Ba2Pd6As3 (P-62m) was studied in DFT (r2SCAN), where its real part of the dielectric function at 633 nm equals 0.80 and its imaginary permittivity ε″ at 633 nm equals 16.